DFT results

CoVAsO6 (P-31c, No. 163) | r2SCAN+U | bulk/shear modulus ratio 2.25 | longitudinal speed of sound 7.00 km s⁻¹ | transverse speed of sound 3.70 km s⁻¹ | average elastic wave velocity v_m 4.14 km s⁻¹ | Debye characteristic temperature 571 K | minimum lattice thermal conductivity 1.7 W/(m K)